Task: estimate the r2SCAN+rVV10, quasi-harmonic to first order result for BeZnGe$_{2}$As$_{4}$ [I$\bar{4}$2m, No. 121].
Answer: mean linear thermal expansion at 300 K by r2SCAN 6.8 10⁻⁶/K, mean linear thermal expansion from 300 to 1000 K by r2SCAN 7.7 10⁻⁶/K, mean Grüneisen parameter at 300 K by r2SCAN 0.86 and thermal pressure coefficient at 300 K by r2SCAN 1.52 MPa/K